| Compound | Symmetry | Method | Net moment [μB/atom] |
|---|---|---|---|
| Zn₂SrP₂ | P3̄m1, #164 | DFT-r2SCAN | 0.00 |
| PbCs₂Si | I4₁/a, #88 | DFT-r2SCAN | 0.00 |